Computed values

| compound | space group | system | functional | remark | result |
|---|---|---|---|---|---|
| Zn6S3SeTe2 | Pmm2, #25 | neutral H at an interstitial site, 24-atom supercell | PBEsol | doubtful: the moment doesn't fit the electron count, so bands are partly filled on this k-mesh | net μ_spin per cell 0.875 μB; max. atomic spin moment m_s 0.156 μB |
| Pt2GeSi (100) surface | Pmn21, #31 | 7.3 Å thick layer | LDA | - | work function 4.9 eV |